Relaxed structures from a DFT study of interstitial O near the interface of Al2O3 on Ga-terminated GaAs(001)

They can include metastable forms and reference structures, such as a clean host or a free molecule. Learned potentials proposed many of the starting structures, and made any amorphous part.

A periodic cell (Al56As48Ga56H2O96, charge -2), relaxed in HSE06:
258
Lattice="11.3358 0 0 0 11.3358 0 -0.0466 0.1965 31.2178" pbc="T T T"
Ga 8.604 8.75 0.154
Ga 8.198 2.783 0.279
Ga 0.149 11.222 0.279
Ga 5.682 5.445 0.35
Ga 5.236 0.416 0.51
Ga 2.893 3.119 0.637
As 9.857 4.382 1.343
As 6.986 7.292 1.444
As 3.961 9.971 1.56
As 1.365 1.532 1.705
As 1.185 7.139 1.796
As 9.906 10.064 1.759
As 6.953 1.473 1.862
As 4.316 4.421 2.049
Ga 11.213 3.026 2.944
Ga 8.454 5.791 2.857
Ga 5.538 8.711 2.929
Ga 2.812 0.119 3.099
Ga 8.453 0.082 3.179
Ga 2.72 5.877 3.191
Ga 11.285 8.628 3.206
Ga 5.706 2.963 3.351
As 9.866 1.606 4.492
As 1.312 4.345 4.508
As 9.796 7.161 4.488
As 4.213 7.299 4.512
As 6.989 9.984 4.515
As 4.181 1.519 4.606
As 7.144 4.481 4.553
As 1.361 10.104 4.567
Ga 11.268 0.176 5.929
Ga 8.486 3 5.948
Ga 5.617 5.844 5.905
Ga 11.247 5.782 5.911
Ga 8.409 8.574 5.926
Ga 2.783 8.671 5.943
Ga 5.618 0.098 5.96
Ga 2.737 2.955 5.955
As 7.044 1.56 7.348
As 4.198 4.399 7.327
As 1.349 7.22 7.333
As 9.852 10.04 7.318
As 1.342 1.54 7.409
As 9.878 4.381 7.405
As 7.007 7.202 7.407
As 4.197 10.044 7.406
Ga 8.459 0.123 8.743
Ga 2.785 5.814 8.741
Ga 2.771 0.114 8.806
Ga 5.603 2.97 8.754
Ga 11.267 2.954 8.812
Ga 8.433 5.775 8.798
Ga 5.601 8.627 8.813
Ga 11.275 8.642 8.758
As 4.206 1.539 10.196
As 9.853 1.507 10.225
As 1.379 4.385 10.162
As 7.016 4.355 10.232
As 4.171 7.218 10.226
As 9.852 7.22 10.188
As 1.358 10.025 10.242
As 7.054 10.057 10.184
Ga 5.643 0.119 11.6
Ga 2.758 2.95 11.574
Ga 8.406 2.888 11.644
Ga 5.608 5.812 11.625
Ga 11.302 5.802 11.557
Ga 8.441 8.634 11.613
Ga 11.287 0.118 11.662
Ga 2.769 8.613 11.695
As 9.908 4.336 12.936
As 4.153 4.367 12.973
As 6.998 1.478 13.127
As 1.387 1.558 13.062
As 1.327 7.147 13.077
As 6.994 7.276 13.053
As 9.883 9.994 13.071
As 4.261 10.062 13.051
Ga 8.496 5.78 14.254
Ga 5.491 2.965 14.423
Ga 2.889 0.182 14.451
Ga 11.289 3.003 14.456
Ga 2.782 5.719 14.465
Ga 11.306 8.603 14.525
Ga 8.44 11.329 14.514
Ga 5.551 8.629 14.598
As 7.002 4.46 15.592
As 9.886 1.502 15.817
As 1.589 9.979 15.799
As 9.84 7.051 15.853
As 4.003 7.221 15.901
As 4.123 1.66 16.013
As 1.375 4.321 15.986
As 7.093 9.961 16.099
Ga 8.23 2.902 16.907
Ga 0.234 0.197 17.005
Ga 5.615 5.84 17.048
Ga 5.822 0.403 17.241
Ga 0.17 5.972 17.36
Ga 8.2 8.022 17.372
Ga 2.389 2.723 17.65
Ga 2.638 8.594 17.72
O 7.01 1.777 17.889
O 0.904 7.679 17.93
H 5.013 4.779 18.033
O 6.657 7.166 17.972
O 1.299 1.23 18.22
O 11.182 10.395 18.443
O 8.716 3.685 18.475
O 4.303 8.375 18.651
O 4.793 11.235 18.697
Al 11.104 8.694 18.844
O 11.267 5.054 18.945
O 9.427 7.994 18.879
O 2.838 3.874 19.049
O 2.335 9.976 19.243
Al 7.549 2.415 19.512
Al 5.8 7.597 19.572
Al 1.124 11.278 19.592
Al 10.038 3.852 19.705
Al 4.052 9.729 19.809
Al 5.206 0.778 20.127
O 6.385 3.752 20.089
Al 4.362 4.034 20.163
Al 1.381 4.738 20.185
O 6.918 0.74 20.315
O 9.144 2.273 20.306
O 4.897 6.014 20.261
O 1.875 6.587 20.327
O 0.345 3.149 20.39
O 7.333 6.875 20.409
O 6.083 9.295 20.397
Al 8.873 7.657 20.597
O -0.016 8.58 20.612
O 4.348 2.213 20.728
Al 7.235 5.164 20.82
O 10.901 11.245 20.782
O 9.045 4.891 20.865
O 1.851 0.881 21.036
Al 3.452 6.666 21.101
O 8.731 9.335 21.119
O 3.88 8.408 21.165
Al 7.323 10.471 21.2
O 4.28 10.996 21.181
O 3.045 4.636 21.345
Al 9.748 1.097 21.361
Al 0.559 7.054 21.452
Al 10.394 9.775 21.616
Al 0.904 2.205 21.729
O 0.294 5.272 21.668
Al 3.388 1.15 21.847
O 9.889 7.107 22.046
O 8.565 0.205 22.209
Al 5.012 9.223 22.304
Al 9.982 5.23 22.411
O 6.767 5.16 22.529
O 10.764 1.8 22.631
O 6.468 10.285 22.829
O 2.148 2.741 22.888
O 3.531 6.542 22.962
O 6.052 7.83 23.027
Al 2.941 4.499 23.141
O 1.045 7.638 23.061
O 6.674 2.053 23.256
O 9.028 3.799 23.285
Al 5.393 6.141 23.335
O 10.767 9.658 23.332
O 3.989 0.785 23.457
Al 7.244 3.737 23.504
O 4.631 4.356 23.603
O 3.713 9.351 23.629
Al 7.679 0.305 23.756
Al 10.643 7.582 23.86
Al 2.617 7.873 23.904
Al 9.849 2.423 24.017
O 10.62 5.787 24.028
Al 7.167 8.813 24.081
O 1.504 0.633 24.3
Al 5.348 1.526 24.277
O 8.276 10.14 24.533
Al 0.387 10.623 24.498
Al 3.069 10.851 24.482
Al 1.557 2.582 24.691
O 2.013 4.448 24.686
O 8.794 7.773 24.66
O 8.77 1.347 24.829
O 11.161 3.049 24.954
O 1.756 9.615 25.031
O 6.858 4.157 25.143
O 5.35 6.238 25.074
O 6.447 0.427 25.196
Al 5.065 4.379 25.373
Al 10.923 4.77 25.401
O 4.7 2.572 25.484
Al 9.478 9.338 25.523
O 2.315 7.136 25.572
O 11.01 8.124 25.599
O 6.146 8.923 25.598
O 10.596 10.737 25.829
O 4.01 11.35 25.927
O 9.404 5.08 26.302
Al 5.932 7.297 26.312
Al 1.319 8.423 26.302
Al 7.803 1.092 26.42
O 2.041 2.25 26.411
Al 2.27 5.458 26.381
Al 5.664 10.478 26.382
Al 9.013 7.026 26.505
Al 3.723 1.693 26.614
O 3.852 4.714 26.586
Al 7.636 4.526 26.73
O 0.552 5.166 26.798
O 7.387 6.458 26.795
O 7.906 2.719 27.016
O 8.856 8.838 27.091
O 4.739 7.224 27.57
Al 10.545 11.069 27.561
O 6.716 11.431 27.591
O 6.048 4.507 27.733
O 9.079 0.656 27.803
O 2.126 9.019 27.767
O 4.849 9.784 27.837
Al 0.891 2.276 27.88
O 0.706 0.505 28.017
O 10.646 3.074 27.973
O 9.959 6.855 28.009
Al 10.382 5.077 28.102
Al 4.462 5.521 28.118
O 4.412 1.586 28.202
O 2.662 5.836 28.258
Al 8.995 2.604 28.412
Al 3.771 8.467 28.384
O 11.008 9.642 28.448
O 8.531 4.461 28.675
Al 9.659 8.507 28.747
Al 4.821 11.226 28.802
Al 1.436 10.342 28.904
O 1.932 2.718 29.15
Al 7.676 11.456 29.221
Al 6.841 4.753 29.275
O 3.05 11.232 29.305
Al 3.186 1.661 29.518
O 11.267 5.132 29.646
Al 1.675 5.595 29.67
O 5.367 5.728 29.732
O 8.413 9.875 29.711
O 8.259 1.852 29.878
O 3.647 8.434 30.083
O 6.014 11.415 30.088
O 1.14 7.23 30.164
H 10.709 0.856 30.355
O 9.652 7.756 30.446
O 1.148 10.086 30.665
O 2.494 4.796 30.933
O 4.012 1.981 31.023
O 6.936 4.283 30.954
Ga 10.928 6.481 31.005
Ga 2.172 8.511 31.132

A periodic cell (Al56As48Ga56H2O96, charge +1, net moment 1 μB), relaxed in HSE06:
258
Lattice="11.3358 0 0 0 11.3358 0 -0.0466 0.1965 31.2178" pbc="T T T"
Ga 8.598 8.695 0.111
Ga 8.186 2.772 0.233
O 1.72 4.038 0.241
Ga 2.734 9.009 0.235
Ga 5.79 5.502 0.314
O 0.812 6.812 0.271
Ga 0.14 11.242 0.326
Ga 5.32 0.56 0.469
Ga 2.868 2.893 0.966
As 9.8 4.315 1.394
As 7.036 7.28 1.49
As 1.582 7.423 1.702
As 9.901 10.003 1.715
As 4.204 10.185 1.75
As 1.347 1.328 1.929
As 7.024 1.499 1.876
As 4.391 4.415 1.958
Ga 8.45 5.768 2.91
Ga 11.255 2.995 2.971
Ga 5.637 8.64 3.019
Ga 2.805 5.822 3.128
Ga 11.3 8.584 3.142
Ga 8.492 0.039 3.17
Ga 2.811 0.057 3.33
Ga 5.741 2.974 3.338
As 9.877 1.581 4.49
As 1.354 4.356 4.469
As 9.854 7.126 4.464
As 4.225 7.26 4.517
As 7.037 9.984 4.541
As 4.238 1.538 4.642
As 7.16 4.456 4.581
As 1.358 9.966 4.634
Ga 11.282 0.146 5.934
Ga 5.641 5.826 5.932
Ga 11.29 5.758 5.917
Ga 8.467 8.555 5.926
Ga 5.656 0.091 5.997
Ga 2.762 2.967 5.963
Ga 8.503 2.961 5.97
Ga 2.811 8.593 6.012
As 4.218 4.391 7.337
As 9.88 10.02 7.324
As 1.366 1.524 7.38
As 7.071 1.542 7.372
As 9.905 4.358 7.388
As 1.367 7.167 7.369
As 7.046 7.193 7.392
As 4.222 10.024 7.404
Ga 2.789 0.102 8.804
Ga 8.485 0.099 8.764
Ga 11.288 2.929 8.807
Ga 5.62 2.957 8.771
Ga 2.807 5.78 8.783
Ga 8.46 5.756 8.797
Ga 5.635 8.612 8.816
Ga 11.298 8.621 8.776
As 4.221 1.525 10.187
As 9.877 1.494 10.218
As 7.038 4.345 10.221
As 1.39 4.351 10.164
As 4.197 7.208 10.218
As 9.866 7.203 10.181
As 1.379 10.016 10.232
As 7.073 10.04 10.184
Ga 5.658 0.109 11.602
Ga 2.771 2.926 11.586
Ga 8.422 2.875 11.647
Ga 5.626 5.802 11.632
Ga 11.315 5.783 11.557
Ga 8.457 8.617 11.621
Ga 11.306 0.104 11.668
Ga 2.791 8.604 11.696
As 9.917 4.327 12.922
As 4.166 4.358 12.958
As 7.004 7.266 13.045
As 4.275 10.052 13.038
As 1.395 1.543 13.058
As 7.009 1.472 13.112
As 1.342 7.138 13.054
As 9.893 9.986 13.057
Ga 8.505 5.769 14.256
Ga 5.495 2.956 14.424
Ga 2.904 0.168 14.455
Ga 11.296 3.001 14.453
Ga 2.791 5.715 14.464
Ga -0.021 8.59 14.514
Ga 8.447 11.321 14.511
Ga 5.564 8.628 14.601
As 7 4.456 15.576
As 9.888 1.502 15.794
As 9.842 7.054 15.832
As 1.596 9.961 15.777
As 4.015 7.223 15.883
As 4.127 1.653 16
As 1.375 4.325 15.965
As 7.096 9.962 16.089
Ga 8.23 2.9 16.901
Ga 0.235 0.197 16.982
Ga 5.621 5.838 17.052
Ga 5.827 0.405 17.245
Ga 0.169 5.985 17.339
Ga 8.201 8.025 17.358
Ga 2.384 2.721 17.626
Ga 2.627 8.612 17.744
O 7.01 1.782 17.88
O 0.898 7.693 17.909
H 5.009 4.765 18.018
O 6.657 7.172 17.956
O 1.301 1.23 18.185
O 11.179 10.406 18.422
O 8.705 3.703 18.457
O 4.307 8.395 18.64
O 4.795 11.242 18.697
Al 11.09 8.705 18.82
O 11.253 5.08 18.921
O 9.417 8.01 18.861
O 2.833 3.886 19.005
O 2.333 9.981 19.217
Al 7.539 2.435 19.503
Al 5.801 7.614 19.554
Al 1.119 11.283 19.564
Al 10.024 3.876 19.684
Al 4.05 9.751 19.801
Al 5.201 0.795 20.126
O 6.375 3.777 20.07
Al 4.375 4.045 20.099
Al 1.373 4.754 20.137
O 4.905 6.043 20.217
O 6.913 0.76 20.313
O 9.131 2.299 20.296
O 0.339 3.169 20.342
O 1.878 6.598 20.288
O 7.327 6.905 20.4
O 6.063 9.312 20.419
Al 8.864 7.687 20.583
O -0.023 8.599 20.587
O 4.341 2.233 20.704
Al 7.217 5.193 20.81
O 10.89 11.269 20.766
O 9.029 4.911 20.855
O 1.849 0.879 20.993
Al 3.459 6.686 21.052
O 8.726 9.368 21.099
O 3.853 8.432 21.156
Al 7.319 10.498 21.201
O 4.271 11.019 21.185
Al 9.727 1.114 21.341
O 3.065 4.651 21.282
Al 0.564 7.072 21.408
O 0.288 5.295 21.636
Al 10.391 9.795 21.594
Al 0.886 2.199 21.66
Al 3.37 1.188 21.833
O 9.879 7.14 22.035
O 8.556 0.234 22.218
Al 5.015 9.257 22.267
Al 9.975 5.264 22.382
O 6.741 5.195 22.523
O 10.753 1.838 22.6
O 2.164 2.714 22.806
O 6.462 10.315 22.835
O 3.539 6.551 22.917
Al 2.975 4.462 23.036
O 1.046 7.68 23.012
O 6.032 7.86 23.041
O 6.661 2.101 23.264
O 9.009 3.848 23.305
Al 5.378 6.174 23.339
O 10.74 9.676 23.325
O 3.976 0.839 23.461
Al 7.217 3.787 23.511
O 4.619 4.372 23.626
O 3.709 9.391 23.601
Al 7.649 0.329 23.75
Al 10.649 7.623 23.819
Al 2.634 7.908 23.804
Al 9.821 2.439 23.981
O 10.624 5.828 24.001
Al 7.13 8.841 24.1
O 1.475 0.66 24.262
Al 5.327 1.604 24.278
O 2.005 4.418 24.541
Al 0.37 10.641 24.487
Al 3.068 10.882 24.455
Al 1.523 2.542 24.601
O 8.237 10.172 24.563
O 8.763 7.795 24.676
O 8.75 1.374 24.827
O 11.148 3.063 24.919
O 1.76 9.673 25.026
O 5.289 6.276 25.089
O 6.411 0.475 25.2
O 6.804 4.206 25.154
Al 10.857 4.777 25.345
Al 5 4.445 25.42
O 4.666 2.636 25.513
O 2.3 7.165 25.471
Al 9.471 9.367 25.502
O 11.013 8.174 25.557
O 6.105 8.939 25.629
O 10.595 10.759 25.838
O 3.978 11.383 25.929
Al 2.218 5.439 25.999
Al 1.322 8.448 26.241
O 9.375 5.1 26.28
Al 7.772 1.125 26.402
O 2.006 2.27 26.36
Al 5.845 7.318 26.355
Al 5.632 10.51 26.369
Al 8.952 7.067 26.469
Al 3.687 1.715 26.592
O 3.723 4.852 26.631
Al 7.591 4.548 26.716
O 0.596 5.198 26.693
O 7.334 6.487 26.823
O 7.879 2.751 27.019
O 8.853 8.882 27.086
O 4.594 7.226 27.589
Al 10.514 11.062 27.57
O 6.659 11.484 27.601
O 9.048 0.663 27.796
Al 0.843 2.27 27.763
O 6.002 4.523 27.77
O 2.071 8.997 27.773
O 4.813 9.835 27.842
O 10.638 3.108 27.909
O 9.98 6.886 27.927
O 0.678 0.525 28.032
Al 10.396 5.125 27.987
O 4.33 1.67 28.205
Al 4.453 5.526 28.248
Al 8.989 2.638 28.388
Al 3.74 8.535 28.399
O 10.978 9.675 28.536
O 8.574 4.502 28.663
Al 9.626 8.503 28.719
Al 4.819 11.314 28.763
Al 1.406 10.336 28.924
O 1.835 2.823 29.105
O 2.966 5.383 29.083
Al 7.679 11.469 29.197
Al 6.912 4.858 29.251
O 3.015 11.289 29.294
Al 3.12 1.719 29.518
O -0.003 5.193 29.508
O 5.63 6 29.725
O 8.39 9.874 29.71
Al 1.661 4.579 29.796
O 8.294 1.865 29.866
O 3.587 8.525 30.087
O 6.004 11.484 30.07
H 10.774 0.968 30.429
O 9.541 7.63 30.36
O 1.209 10.156 30.721
O 6.938 4.261 30.904
Ga 10.619 6.157 30.941
O 3.945 1.992 31.032
